DFT results

Calculations on LaYbSe₂S in Cmc2₁, orthorhombic with SOGGA yield a polycrystalline longitudinal sound velocity of 4.011 km/s, a polycrystalline shear wave velocity of 2.041 km/s and a Debye temperature from elastic wave velocities of 234.2 K.
With PBEsol, we obtain for Sc₆As₂Se₃S in C2, monoclinic a polycrystalline longitudinal sound velocity of 5.786 km/s, a polycrystalline shear wave velocity of 3.321 km/s and a Debye temperature from elastic wave velocities of 409.6 K.
With PBEsol, we obtain for MoW₄Al in C2/m, monoclinic a polycrystalline longitudinal sound velocity of 5.254 km/s, a polycrystalline shear wave velocity of 2.795 km/s and a Debye temperature from elastic wave velocities of 373.2 K.
Calculations on AlIn2Si3C3N3 in P31m with r2SCAN yield a polycrystalline longitudinal sound velocity of 8.464 km/s, a polycrystalline shear wave velocity of 4.974 km/s and a Debye temperature from elastic wave velocities of 720.6 K.
With PBEsol, we obtain for RbKNaCuF6 in F-43m a polycrystalline longitudinal sound velocity of 4.687 km/s, a polycrystalline shear wave velocity of 2.669 km/s and a Debye temperature from elastic wave velocities of 363.2 K.
Calculations on PdPt₃Se₈ in R-3, rhombohedral with PBEsol yield a polycrystalline longitudinal sound velocity of 4.212 km/s, a polycrystalline shear wave velocity of 1.904 km/s and a Debye temperature from elastic wave velocities of 238.6 K.
With PBEsol, we obtain for CdHgZn₂S₃Se in Cm, monoclinic a polycrystalline longitudinal sound velocity of 4.105 km/s, a polycrystalline shear wave velocity of 1.989 km/s and a Debye temperature from elastic wave velocities of 234.8 K.
With PBEsol, we obtain for HfFe₂Ge in Fm-3m, cubic a polycrystalline longitudinal sound velocity of 5.608 km/s, a polycrystalline shear wave velocity of 3.107 km/s and a Debye temperature from elastic wave velocities of 439.6 K.